1. In2TeSe [Cm], Cm order with 41% unlike pairs: PBE+D3(BJ) total energy minus that of the Cm configuration in which 48% of pairs are unlike 0.004 meV/atom
2. Ga4Al3As7 [Cm], Cm order with 52% unlike pairs: PBE total energy minus that of the Cm configuration in which 48% of pairs are unlike 0.214 meV/atom
3. Zn<sub>4</sub>Mg<sub>3</sub>O<sub>7</sub> [Cm, #8], Cm order with 43% unlike pairs: PBEsol total energy minus that of the Cm configuration in which 48% of pairs are unlike 0.925 meV/atom